Computed values

Eu2NiPdZn2Al4 [Amm2] | r²SCAN | mean atomic volume: 19.0 Å3/atom
Ir2PtCu2Al3 [Cmm2] | HSE12s (remark: doubtful: the k-mesh, or the interpolation on it, may be too coarse) | average DOS within approximately ±0.2 eV of the Fermi level: 0.277 states/eV per atom
K4IClBr2 [I-4] | HSE | E_form: -1.80 eV/atom
AlInP2 [Cm] | B3LYP (remark: doubtful: it includes the strain energy of another functional's geometry) | formation energy referenced to the P63mc phases of InP and AlP: 22.73 meV per atom
CsScS2 [R-3m] | GGA-PBEsol | bulk elastic modulus: 51 GPa
K2LiP [R3m] | WC | E_form: -0.34 eV/atom
ZnSnPAs [R3m] | rSCAN | calculated minimum direct energy gap: 0.217 eV
AlNbO4 (aluminium niobate) [Pnc2] | r2SCAN+D3(BJ)-ATM | calculated minimum direct energy gap: 3.759 eV